AlN(101̄0) with all Al on-top sites singly occupied by NH₂ and all N on-top sites by H, band of the Al-N stretch of NH2 bonded to Al and Hf (one mode per cell) at the reacting site after the step N-H* + Hf(NMe2)4 → N-Hf(NMe2)3* + HNMe2, simulation cell of 0.9 nm² by r²SCAN+rVV10 (remark: noisy force constants; the product may have lower forms) -> Cartesian force constant between the bond's two atoms (along the bond) 11.9 eV/Å²
α-cristobalite SiO2(101) with 4.9 single silanols per nm², band of the antisymmetric Si-O stretch of O bonded to two Si and Y (one mode per cell) at the reacting site before the step Y-O-H* + HfCl4 → Y-O-HfCl3* + HCl (earlier: YCp3 binds at O-H and loses Cp as CpH, then H2O replaces the grafted group's Cp with OH, releasing CpH (twice)), 1.6 nm² cell by r²SCAN+rVV10 (remark: one OH had gained or lost an atom beforehand, which the equation doesn't show; noisy force constants) -> Cartesian force constant between the bond's two atoms (along the bond) 22.5 eV/Å², share of the named motion in the band 66 %